First-principles data

BaCoF4 in Cmc21 / r2SCAN+U / magnetic moment per atom 0.00 μB per atom
SiO₂ in Ama2, #40 / r²SCAN / magnetic moment per atom 0.00 μB per atom
Ce3HfO8 in Pm-3m / r²SCAN / magnetic moment per atom 0.00 μB per atom
nickel copper silicide NiCuSi₂ in P4₂/nmc, #137 / r²SCAN / magnetic moment per atom 0.00 μB per atom
vanadium selenide V₃Se₅ in P2₁/m, #11 / r2SCAN+rVV10 / magnetic moment per atom 0.62 μB per atom
lanthanum oxide La₃O₅ in P6₃/mcm, #193 / r²SCAN / magnetic moment per atom 0.00 μB per atom
calcium beryllium oxide CaBe₃O₄ in Pca2₁, #29 / r²SCAN / magnetic moment per atom 0.00 μB per atom
manganese cobalt silicide MnCo₄Si₃ in P4/mmm, #123 / r²SCAN / magnetic moment per atom 0.88 μB per atom
calcium vanadium carbide CaVC in P1, #1 / r²SCAN (remark: the magnetic order is undecided) / magnetic moment per atom 0.02 μB per atom
strontium gallium sulfide SrGaS₃ in P2₁/c, #14 / r²SCAN / magnetic moment per atom 0.00 μB per atom
barium indium tin nitride Ba₂In₂SnN₄ in P-1, #2 / r²SCAN (remark: the magnetic order is undecided) / magnetic moment per atom 0.02 μB per atom
lithium zinc scandium sulfide LiZn₂ScS₄ in P-3m1, #164 / r²SCAN / magnetic moment per atom 0.00 μB per atom
platinum silicide Pt₄Si in I4/mmm, #139 / r²SCAN / magnetic moment per atom 0.00 μB per atom
lanthanum scandium indium nitride LaSc₃InN₅ in P-3, #147 / r²SCAN / magnetic moment per atom 0.00 μB per atom
Cs3RuO2 in P42/mnm / r2SCANh / magnetic moment per atom 0.00 μB per atom
LaFe4Si2 in I4/mcm / r²SCAN / magnetic moment per atom 1.36 μB per atom